Simulation summary

r²SCAN run on KAlH2 (Cmcm) finished: computed band gap Eg = 1.4 eV
HSE06+D3 run on Mg2Al2Se5 (P-3m1) finished: computed band gap Eg = 2.2 eV
GGA-PBEsol run on TiTa2Mo (F-43m), at the lattice parameters of TiV2Mo finished: computed band gap Eg = 0.0 eV
r2SCAN+rVV10 run on MnCo2Zn4 (R-3m) finished: computed band gap Eg = 0.0 eV
HSE12 run on Ga2AlPAs2 (Imm2) finished: computed band gap Eg = 2.3 eV
GGA-PBEsol run on Al6N2PAs3 (P3m1) finished: computed band gap Eg = 0.0 eV
GGA-PBEsol run on NbMo5PtCu (Pmm2) finished: computed band gap Eg = 0.0 eV
rev-vdW-DF2 run on VSn2S3Se3 (R3), +2.4% equibiaxial strain in (0001) finished: computed band gap Eg = 0.0 eV
PBEsol+DMFT run on Hf2TaTi3N6 (R32) finished: computed band gap Eg = 0.0 eV
HSE run on Ru7Rh (Cmm2) finished: computed band gap Eg = 0.0 eV
HSE run on MnPd5 (P-62m), [1-100]–[11-20] shear strain: +2.25% (remark: not the ground state) finished: computed band gap Eg = 0.0 eV
HSE03 run on ordered PbSi0.5Ge1.5 (P3m1) finished: computed band gap Eg = 0.0 eV
GGA-PBEsol run on In8PAs6Sb (R3m) finished: computed band gap Eg = 0.0 eV
HSE run on A-type Y2O3 (P-3m1), +0.8% biaxial strain in the (0001) plane finished: computed band gap Eg = 5.7 eV; vs expt.: unstrained Y2O3 (Ia-3): band gap 5.6 eV (approximate)
RS-DDH run on Al3P2As (P63mc) finished: computed band gap Eg = 2.4 eV
RS-DDH run on Ag2TeI6 (R-3) finished: computed band gap Eg = 2.5 eV